First-principles data

- In4GaN2As3 (Cm): r2SCAN mean distance from the N site to its 4 nearest neighbours 2.192 Å
- In4AlN2As3 (Cm): r2SCAN mean distance from the N site to its 4 nearest neighbours 2.249 Å
- Ga5N3As2 (C2): r2SCAN mean distance from the N site to its 4 nearest neighbours 2.012 Å
- In3Ga4N6As (Cm): r2SCAN mean distance from the N site to its 4 nearest neighbours 2.076 Å